First-principles data

Calculations on the gas-phase electron-impact dissociative ionization e + CHBr$_{3}$ → CBr$_{3}$⁺ + H + 2e with r2SCAN-D4//ωB97X-D3(BJ) yield a 0 K thermochemical limit for the reaction of 11.51 eV.
With r2SCAN meta-GGA, we obtain for an O atom (neighbours Ga at 1.79 Å (which has 3 O), In at 2.08 Å (6 O), Zn at 2.30 Å (5 O); 3.08 Å from the defect) at an O vacancy (charge +1; the missing O was bonded to 2 In, 1 Ga and 1 Zn; nearest metals Ga at 1.6 Å, Zn at 2.0 Å, In at 2.1 Å, In at 2.5 Å and Zn at 3.3 Å) in melt-quenched amorphous InGaZnO$_{4}$ (quench rate 3 K/ps) (remark: a learned potential made the glass; this form is never the stable one in HSE06) a N$_{s}$↑ − N$_{s}$↓ in the atom's PAW sphere of 0.001 electrons and a p-orbital spin population in the atom's PAW sphere of 0.072 electrons.
With r2SCAN+rVV10, we obtain for a free-standing (001) slab of antipolar orthorhombic (Pbca) HfO$_{2}$ with 5 cation layers (indices based on a 10.0 × 5.2 × 5.0 Å unit cell, bare surfaces) (remark: not checked against measurements) a mean Bader charge of the cations in cation layer 1, counted inward from the surface and averaged over the two faces of 2.59 e, a mean Bader charge of the cations in cation layer 2, counted inward from the surface and averaged over the two faces of 2.64 e and a mean Bader charge of the cations in cation layer 3, counted inward from the surface and averaged over the two faces of 2.66 e.
Calculations on PtLa in Cmcm ((101) single crystal, in-plane transport perpendicular to [10-1], fully diffuse surface scattering (p = 0)) with r2SCAN + a Boltzmann size-effect model (remark: not checked against measurements; its bulk resistivity comes from a calculation that missed its lab check) yield a thin-film resistivity at 295 K and 5 nm thickness of 43.2 uOhm cm, a thin-film resistivity at 295 K and 10 nm thickness of 33.7 uOhm cm and a thin-film resistivity at 295 K and 20 nm thickness of 29.0 uOhm cm.
With HSE06-D3//r2SCAN+rVV10, we obtain for Si(OEt)4 adsorbed on amorphous Al2O3 with 7.2 OH per nm² (0.45 intact molecules per nm²) (remark: not checked against measurements; one small patch, and a learned potential made the glass; the surface is metastable, as it has a lower form) an adsorption energy E$_{ads}$ (negative = exothermic) of -1.56 eV.
With r2SCAN meta-GGA, we obtain for Ca,O-codoped wurtzite Al$_{0.67}$Sc$_{0.33}$N with 2.08% of the cation sites occupied by Ca and 2.08% of the anion sites by O (relaxed lattice parameters and positions (zero stress), one Al$_{31}$Sc$_{16}$CaN$_{47}$O SQS, no configurational averaging) (remark: the same calculation in HSE06 missed its lab check) a computed bandgap (counting any defect levels) of 3.81 eV.
With PBE0-D3(BJ), we obtain for gaseous Cu(acnac) (acnac: 4-methylamino-3-penten-2-onato) a d(Cu-N), centre to ligand of 1.849 Å, a d(Cu-O), centre to ligand of 1.866 Å, an IAO charge on the central Cu of 0.67 e and a Bader charge of the central Cu atom of 0.63 e.
Calculations on wz-AlN with a cation-site La concentration of 4.17% (zero stress, single Al$_{46}$La$_{2}$N$_{48}$ SQS, homogeneous polarization switching via the nonpolar h-BN-like phase) with DFT-LDA (remark: the same calculation in r2SCAN+rVV10 missed its lab check; real films switch at far lower fields) yield an intrinsic E$_{c}$ from the steepest slope of the path (forward) of 29.0 MV/cm and an intrinsic E$_{c}$ from the steepest slope of the path (backward) of 28.9 MV/cm.
With r2SCAN meta-GGA, we obtain for wurtzite-structure AlN with 6.25% anion-site occupancy by oxygen and 2.08% charge-compensating metal-site vacancies ((0001)-oriented layer strained -1% along both in-plane axes, Al$_{47}$N$_{45}$O$_{3}$ cell) (remark: not checked against measurements) a clamped static relative permittivity perpendicular to the c axis of 7.43 and an ε$_{zz}$ (static, z ∥ c) at constant strain of 9.01.
Calculations on CN_Se defect in free-standing single-layer 2H-WSe$_{2}$ with r2SCAN+rVV10 (remark: not checked against measurements) yield a formation energy when neutral (from graphite, N2 gas and solid Se) of 3.22 eV.
With HSE06 on r2SCAN geometries, we obtain for an O atom (bonded to 3 In and 1 Ga; 3.93 Å from the defect) at an O vacancy holding one H (charge -1; as H on metal; the missing O was bonded to 1 In and 2 Ga; nearest metals Ga at 1.9 Å, Ga at 2.0 Å, In at 2.2 Å, In at 3.1 Å and Ga at 3.2 Å) in amorphous In-Ga oxide (In:Ga = 1:1) (remark: such values missed their lab check; a learned potential made the glass; it may ionize in a larger cell; metals trap two of the electrons, and in HSE06 such forms are almost never as stable as charge +1) an electric quadrupole coupling constant C_Q of the O-17 nucleus of -2.74 MHz.
With DFT (PBEsol), we obtain for Ce-substituted Pca2₁ HfO$_{2}$, 12.5% of cation sites (stress-free, one SQS (Hf$_{28}$Ce$_{4}$O$_{64}$), homogeneous switching, polar layers become spacers and spacers become polar) (remark: not checked against measurements; another path to the same state is lower) an energy barrier for polarization reversal of 78.8 meV per formula unit.
With rev-vdW-DF2, we obtain for Al(dmap)Cl adsorbed on Al/Ni-terminated NiAl(110) (dmap: 1-dimethylamino-2-propoxide) a Bader charge on the adsorbate (net) of 0.30 e, a Δφ on adsorption at 0.94 nm² per adsorbate of -1.61 eV and a wavenumber of the stiffest harmonic adsorbate mode of 3064 cm-1.
Calculations on a free-standing [100] nanowire (d = 1.06 nm) of silver in Fm-3m (21-atom repeat unit) with r2SCAN meta-GGA yield a density of states at the Fermi level of 0.292 states/(eV atom).
With DFT (PBEsol), we obtain for a 6-atom Ag cluster on bare β-Si3N4(0001) (unreacted with the surface) (remark: the same calculation in r2SCAN+rVV10 missed its lab check; the surface is metastable, as it has a lower form; the flat form isn't level) an energy of the heaped or upright form less the flat-lying form of -0.20 eV.
Calculations on gaseous InMe2(NEt2) (name: (diethylamido)dimethylindium) with B2GP-PLYP-D3(BJ)//ωB97X-D3(BJ) (remark: not checked against measurements) yield a VIE of 7.33 eV, an AIE of 6.75 eV, an EA_ad of 0.27 eV and an E(neutral) − E(anion) at the anion's equilibrium geometry of 1.03 eV.